crystal  case  theory  remark  result
isolated slab with 5 metal-atom layers built from bulk P21/c Hf₀.₅Zr₀.₅O₂ in the (111) orientation  interleaved Hf and Zr planes, top and bottom surfaces each with 5 H₂O adsorbed per 49 Å² cell  r2SCAN+rVV10  not checked against measurements; some molecules are loosely bound and turn easily; sensitive to the arrangement of H; the k-mesh can miss a band edge  bulk-based electron affinity of the surface with the higher vacuum level 1.21 eV; EA (bulk band edge, lower-vacuum-level surface) 1.12 eV
isolated slab with 7 metal-atom layers built from bulk P21/c ZrO₂ in the (100) orientation  nothing adsorbed on either face  r2SCAN+rVV10  not checked against measurements; the k-mesh can miss a band edge  bulk-based electron affinity of the surface with the higher vacuum level 3.63 eV; EA (bulk band edge, lower-vacuum-level surface) 3.35 eV
free-standing (110) slab of polar orthorhombic (Pca21) HfO₂ with 8 cation layers  c as the polar axis, uptake of 1 HCl per surface in a 36 Å² cell  r2SCAN+rVV10  not checked against measurements; sensitive to the arrangement of H; the k-mesh can miss a band edge  E_ea relative to the bulk conduction-band edge (mean of both sides) 3.09 eV
unsupported 3-cation-layer slab model of the brookite TiO₂ (010) surface  bare slab, Miller indices for a 9.2 × 5.4 × 5.1 Å cell  HSE06 on r2SCAN+rVV10 geometries  not checked against measurements; the k-mesh can miss a band edge  E_ea relative to the bulk conduction-band edge (mean of both sides) 4.17 eV